When Mn2 O8 Sr1 V2 (I4<sub>1</sub>cd) is calculated with r2SCAN+U, the theoretical direct gap E<sub>g</sub>^dir is 2.46 eV.
When Cs3 H1 Mo2 O8 (C2/m) is calculated with DFT (r2SCAN), the theoretical direct gap E<sub>g</sub>^dir is 4.79 eV.
When F8 Hg1 Li2 Pd1 (Cmmm) is calculated with hybrid DFT (HSE06), the theoretical direct gap E<sub>g</sub>^dir is 3.35 eV, the theoretical E<sub>gap</sub> with SO coupling is 3.15 eV and the theoretical SOC-corrected minimum direct gap is 3.29 eV.
We ran r2SCAN+rVV10 on Ga2 Sn1 Te1 (I-42d) and found that its theoretical direct gap E<sub>g</sub>^dir is 0.38 eV and its theoretical E<sub>gap</sub> with SO coupling is 0.21 eV.
We ran hybrid DFT (HSE06) on Cs2AgCmBr6 (Fm-3m) and found that its theoretical direct gap E<sub>g</sub>^dir is 4.70 eV and its theoretical E<sub>gap</sub> with SO coupling is 3.92 eV.
We ran hybrid DFT (HSE06) on Ba1 Np1 S4 Tl1 (I4mm) and found that its theoretical direct gap E<sub>g</sub>^dir is 1.49 eV.
We ran r2SCAN+rVV10 on BiThNSe2 (P4/nmm) and found that its theoretical direct gap E<sub>g</sub>^dir is 0.88 eV and its theoretical E<sub>gap</sub> with SO coupling is 0.00 eV.
When Au1 H4 Li1 Rb2 (Fddd) is calculated with hybrid DFT (HSE06), the theoretical direct gap E<sub>g</sub>^dir is 2.95 eV, the theoretical E<sub>gap</sub> with SO coupling is 2.93 eV and the theoretical SOC-corrected minimum direct gap is 2.93 eV.
When Cl4 K1 Na1 Tl2 (P2/m) is calculated with hybrid DFT (HSE06), the theoretical direct gap E<sub>g</sub>^dir is 4.37 eV, the theoretical E<sub>gap</sub> with SO coupling is 3.79 eV and the theoretical SOC-corrected minimum direct gap is 4.16 eV.
When BiWSbO6 (C2) is calculated with DFT (r2SCAN), the theoretical direct gap E<sub>g</sub>^dir is 2.62 eV and the theoretical E<sub>gap</sub> with SO coupling is 2.23 eV.
When Cs3 Nb2 O8 Pm1 (P-3m1) is calculated with hybrid DFT (HSE06) (remark: 4f levels left out), the theoretical direct gap E<sub>g</sub>^dir is 5.95 eV.
When C<sub>9</sub>H<sub>12</sub>N<sub>2</sub>O<sub>7</sub>S (P-1) is calculated with hybrid DFT (HSE06), the theoretical direct gap E<sub>g</sub>^dir is 4.07 eV and the theoretical E<sub>gap</sub> with SO coupling is 4.05 eV.
When Ra2PrNbO6 (C2/m) is calculated with hybrid DFT (HSE06) (remark: 4f levels left out), the theoretical direct gap E<sub>g</sub>^dir is 4.43 eV, the theoretical E<sub>gap</sub> with SO coupling is 4.41 eV and the theoretical SOC-corrected minimum direct gap is 4.43 eV.
We ran hybrid DFT (HSE06) on Hf1 O8 W2 (P2<sub>1</sub>3) and found that its theoretical direct gap E<sub>g</sub>^dir is 5.53 eV, its theoretical E<sub>gap</sub> with SO coupling is 5.40 eV and its theoretical SOC-corrected minimum direct gap is 5.48 eV.
We ran DFT (r2SCAN) on Cs2H3AsSeO8 (P-1) and found that its theoretical direct gap E<sub>g</sub>^dir is 4.91 eV.
We ran hybrid DFT (HSE06) on NaAgS2O3·H2O (Pc) and found that its theoretical direct gap E<sub>g</sub>^dir is 3.29 eV and its theoretical E<sub>gap</sub> with SO coupling is 3.26 eV.